{"formula": "monoclinic Au₃Rb₅S₄", "sg": "C2, #5", "xc": "r2SCAN+rVV10", "cell volume per atom [A^3/atom]": 35}